Computed values

At the hybrid DFT (HSE06) level, F_i-Si_Ga in InGaZnO4 (IGZO) (P2/m) (Ga and Zn ordered in rows, charge +1, spin 1/2, about C1 symmetry, nucleus: Zn with 5 O at 1.95 to 2.17 Å, 2.0 Å from the atom with the most spin) (remark: a lower, rearranged state exists) shows a CQ(⁶⁷Zn) of -22.9 MHz, a quadrupole asymmetry parameter of 0.66, an integrated spin magnetization in the atom's Voronoi volume of -0.004 electrons, an atomic s spin population ρs (PAW sphere) of -0.006 electrons, a net p-electron spin within the atom's projector augmented-wave sphere of -0.006 electrons and a Nd↑ − Nd↓ in the atom's PAW sphere of 0.007 electrons.

According to hybrid DFT (HSE06), a V_Zn center in zincite (zinc(II) oxide) (charge +1, spin 3/2, about C3v symmetry, nucleus: Zn with 4 O at 1.94 to 2.01 Å, 2.01 Å from the atom with the most spin, mean of 3 alike) has a CQ(⁶⁷Zn) of 17.8 MHz, a quadrupole asymmetry parameter of 0.24, an integrated spin magnetization in the atom's Voronoi volume of 0.009 electrons, an atomic s spin population ρs (PAW sphere) of -0.005 electrons, a net p-electron spin within the atom's projector augmented-wave sphere of -0.005 electrons and a Nd↑ − Nd↓ in the atom's PAW sphere of 0.019 electrons.